DFT results

non-crystalline SiOₓ of composition x = 1.75 (Si₄₀O₇₀ cell), one Ar atom, at rest in the lowest-energy site of one cell, centered 3.25 Å from the nearest atom of the pristine glass, shortest contact Ar–O 3.28 Å
functional: r2SCAN+rVV10
remark: the glass is a bond-switching model
Ar Bader charge: 0.00 e
maximum host-atom displacement: 0.04 Å
deformation energy of the glass: 0.00 eV

amorphous SiCN:H with a hydrogen content of 39 at.% (simulation cell Si₃₆N₂₂C₂₈H₅₄), one Ar atom, at rest in the lowest-energy site of one cell, centered 2.86 Å from the nearest atom of the pristine glass, shortest contact Ar–H 2.88 Å
functional: r2SCAN+rVV10
remark: the glass is a bond-switching model
Ar Bader charge: -0.01 e
maximum host-atom displacement: 0.16 Å
deformation energy of the glass: 0.00 eV

amorphous HfO2, one Ar atom, at one cell's lowest site, centred 0.94 Å from the nearest atom of the undisturbed glass, closest contact Ar to O 2.66 Å, at rest
functional: r2SCAN+rVV10
remark: a learned potential made the glass; bonds of the glass change
Ar Bader charge: -0.02 e
maximum host-atom displacement: 2.74 Å
deformation energy of the glass: 1.73 eV
strain energy remaining after removal of the gas: 0.52 eV

BPSG with an atomic ratio B:P:Si = 3:2:14 (modeled as Si₂₈B₆P₄O₇₅), one Ar atom, TS, one cell's bottleneck, 5 Si/1 B/1 P/7 O ring, center 2.04 Å from nearest pristine-glass atom, min. contact 2.60 Å (Ar–O)
functional: r2SCAN+rVV10
remark: the glass is a bond-switching model
Ar Bader charge: 0.00 e
maximum host-atom displacement: 0.58 Å
deformation energy of the glass: 0.44 eV

amorphous phase of Si₂N₂O, one Ar atom, TS at one cell's bottleneck, 6 Si/5 N/1 O ring, center 1.56 Å from nearest undisplaced glass atom, min. contact Ar–O 2.23 Å
functional: r2SCAN+rVV10
remark: a learned potential made the glass
Ar Bader charge: -0.08 e
maximum host-atom displacement: 0.73 Å
deformation energy of the glass: 2.29 eV

amorphous SiO2 with one OH group to six Si (modelled as Si36O75H6), one Ar atom, at one cell's lowest site, centred 3.19 Å from the nearest atom of the undisturbed glass, closest contact Ar to O 3.23 Å, at rest
functional: r2SCAN+rVV10
remark: the glass is a bond-switching model
Ar Bader charge: 0.00 e
maximum host-atom displacement: 0.06 Å
deformation energy of the glass: 0.01 eV

SiO₂ (amorphous, densified), one Ar atom, at rest in the lowest-energy site of one cell, centered 2.43 Å from the nearest atom of the pristine glass, shortest contact Ar–O 2.75 Å
functional: r2SCAN+rVV10
remark: the glass is a bond-switching model
Ar Bader charge: 0.00 e
maximum host-atom displacement: 0.33 Å
deformation energy of the glass: 0.16 eV

amorphous phase of Al₂SiO₅, one Ar atom, TS at one cell's bottleneck, 5 Al/2 Si/7 O ring, center 1.48 Å from nearest undisplaced glass atom, min. contact Ar–O 2.46 Å
functional: r2SCAN+rVV10
remark: a learned potential made the glass; bonds of the glass change
Ar Bader charge: -0.03 e
maximum host-atom displacement: 1.02 Å
deformation energy of the glass: 1.36 eV

a-BN with sp² hybridization, one Ar atom, transition structure at the limiting constriction of one cell, 6 B/6 N ring, centered 1.79 Å from the closest atom of the pristine network, d_min(Ar–B) = 2.42 Å
functional: r2SCAN+rVV10
remark: the glass is a bond-switching model
Ar Bader charge: -0.04 e
maximum host-atom displacement: 0.69 Å
deformation energy of the glass: 1.44 eV

amorphous phase of ZrO₂, one Ar atom, at rest in the lowest-energy site of one cell, centered 2.31 Å from the nearest atom of the pristine glass, shortest contact Ar–O 2.50 Å
functional: r2SCAN+rVV10
remark: a learned potential made the glass; bonds of the glass change
Ar Bader charge: -0.03 e
maximum host-atom displacement: 0.31 Å
deformation energy of the glass: 0.35 eV

phosphosilicate glass (P/Si molar ratio 0.125, simulated as Si₃₂P₄O₇₄), one Ar atom, at rest in the lowest-energy site of one cell, centered 3.31 Å from the nearest atom of the pristine glass, shortest contact Ar–O 3.32 Å
functional: r2SCAN+rVV10
remark: the glass is a bond-switching model
Ar Bader charge: 0.00 e
maximum host-atom displacement: 0.01 Å
deformation energy of the glass: 0.00 eV

hydrogenated amorphous silicon-carbon alloy (a-SiC:H) with 42 at.% H (model composition Si₄₀C₄₄H₆₀), one Ar atom, saddle point at a single cell's diffusion bottleneck, whose center is 1.51 Å from the closest atom of the guest-free glass, closest contact d(Ar–H) = 2.16 Å
functional: r2SCAN+rVV10
remark: the glass is a bond-switching model
Ar Bader charge: -0.02 e
maximum host-atom displacement: 1.25 Å
deformation energy of the glass: 0.49 eV

fluorosilicate glass (SiOF) with 7% F (modelled as Si36F8O68), one Ar atom, at one cell's bottleneck, in a ring of 8 Si and 8 O atoms, centred 2.44 Å from the nearest atom of the undisturbed glass, closest contact Ar to O 2.76 Å, at the transition state
functional: r2SCAN+rVV10
remark: the glass is a bond-switching model
Ar Bader charge: 0.00 e
maximum host-atom displacement: 0.43 Å
deformation energy of the glass: 0.31 eV

hydrogenated amorphous silicon nitride (a-SiN:H, 20 at.% H, Si₄₄N₆₂H₂₆ supercell), one Ar atom, in the transition state at the diffusion bottleneck of one model cell, within a ring of 7 silicon and 7 nitrogen atoms, centred 1.12 Å from the nearest atom of the undistorted glass, with a closest contact of 2.01 Å between Ar and H
functional: r2SCAN+rVV10
remark: the glass is a bond-switching model
Ar Bader charge: -0.04 e
maximum host-atom displacement: 2.50 Å
deformation energy of the glass: 3.82 eV
strain energy remaining after removal of the gas: 0.15 eV

amorphous phase of Ta₂O₅, one Ar atom, at the top of the barrier for crossing a ring of 5 Ta and 5 O at one periodic cell's bottleneck, centred 1.99 Å from the nearest atom of the undisturbed structure, closest gas–glass contact Ar–O 2.47 Å
functional: r2SCAN+rVV10
remark: a learned potential made the glass; bonds of the glass change
Ar Bader charge: -0.03 e
maximum host-atom displacement: 0.61 Å
deformation energy of the glass: 1.62 eV

cubic Mo [#229], bound vacancy–argon pair, Ar in 14-fold Mo coordination
functional: r2SCAN
Bader charge on Ar: -0.31 e
Bader atomic volume of argon: 14.3 Å3

Ge [Fd-3m], interstitial Ar at the intrinsic stacking fault on (111), charge 0
functional: r2SCAN (VASP)
Q_Bader(Ar), lowest-energy fault site: -0.2 e
minimum Ar–Ge separation for the most stable site within the fault: 2.781 Å
Q_Bader(Ar), far from the fault: -0.2 e
shortest Ar–Ge bond length far from the fault: 2.660 Å
relaxation volume far from the fault: 29.8 Å3

organosilicate glass (SiCOH) with CH3/Si = 2/3 (Si₂₇C₁₈O₄₅H₅₄ model), one Ar atom, at rest in the lowest-energy site of one cell, centered 3.14 Å from the nearest atom of the pristine glass, shortest contact Ar–H 3.19 Å
functional: r2SCAN+rVV10
remark: the glass is a bond-switching model
Ar Bader charge: 0.00 e
maximum host-atom displacement: 0.08 Å
deformation energy of the glass: 0.00 eV

silicon oxycarbide (amorphous, 9 at% C, 0 at% H, model formula Si₄₂C₁₀O₆₄), one Ar atom, at the top of the barrier for crossing a ring of 9 Si and 9 O at one periodic cell's bottleneck, centred 2.46 Å from the nearest atom of the undisturbed structure, closest gas–glass contact Ar–O 2.61 Å
functional: r2SCAN+rVV10
remark: the glass is a bond-switching model
Ar Bader charge: 0.00 e
maximum host-atom displacement: 0.26 Å
deformation energy of the glass: 0.22 eV

cubic NTi [#225], interstitial Ar atom, another low site, Ar takes a site of N and pushes that atom out, Ar next to 4 N and 6 Ti, host N displaced off the lattice sites, 0.55 Å from the nearest ideal N site
functional: r2SCAN
Bader charge on Ar: -0.22 e
Bader atomic volume of argon: 12.8 Å3

amorphous Nb2O5, one Ar atom, at one cell's lowest site, centred 2.61 Å from the nearest atom of the undisturbed glass, closest contact Ar to O 2.77 Å, at rest
functional: r2SCAN+rVV10
remark: a learned potential made the glass
Ar Bader charge: -0.01 e
maximum host-atom displacement: 0.19 Å
deformation energy of the glass: 0.14 eV

amorphous phase of TiO₂, one Ar atom, at rest in the lowest-energy site of one cell, centered 2.5 Å from the nearest atom of the pristine glass, shortest contact Ar–O 2.78 Å
functional: r2SCAN+rVV10
remark: a learned potential made the glass
Ar Bader charge: -0.01 e
maximum host-atom displacement: 0.29 Å
deformation energy of the glass: 0.20 eV

cubic Rh [#225], interstitial Ar atom, most stable position, Ar coordination: 4 Rh
functional: r2SCAN
Bader charge on Ar: -0.11 e
Bader atomic volume of argon: 11.0 Å3

amorphous phase of Al₃O₃N, one Ar atom, at one cell's bottleneck, in a ring of 5 Al, 1 N and 4 O atoms, centred 0.71 Å from the nearest atom of the undisturbed glass, closest contact Ar to Al 2.36 Å, at the transition state
functional: r2SCAN+rVV10
remark: a learned potential made the glass; bonds of the glass change; one of the path's saddles is unconfirmed, so the barrier may be too low
Ar Bader charge: -0.08 e
maximum host-atom displacement: 2.04 Å
deformation energy of the glass: 3.00 eV

cubic Si [#227], Ar interstitial at the (111) coherent twin boundary, charge state 0
functional: r2SCAN (VASP)
Q_Bader(Ar), lowest-energy fault site: -0.2 e
minimum Ar–Si separation for the most stable site within the fault: 2.663 Å
Q_Bader(Ar), far from the fault: -0.2 e
shortest Ar–Si bond length far from the fault: 2.544 Å
relaxation volume far from the fault: 25.0 Å3

SiBCN glass (H atomic fraction 8%, model stoichiometry Si₂₈B₂₄N₅₄C₈H₁₀), one Ar atom, at one cell's bottleneck, in a ring of 4 Si, 4 B, 2 C and 6 N atoms, centred 1.71 Å from the nearest atom of the undisturbed glass, closest contact Ar to H 2.22 Å, at the transition state
functional: r2SCAN+rVV10
remark: the glass is a bond-switching model
Ar Bader charge: -0.03 e
maximum host-atom displacement: 0.72 Å
deformation energy of the glass: 0.48 eV

amorphous AlN, one Ar atom, at one cell's lowest site, centred 1.45 Å from the nearest atom of the undisturbed glass, closest contact Ar to Al 2.47 Å, at rest
functional: r2SCAN+rVV10
remark: a learned potential made the glass; bonds of the glass change; counted from a lower form of the glass
Ar Bader charge: -0.14 e
maximum host-atom displacement: 1.68 Å
deformation energy of the glass: 0.98 eV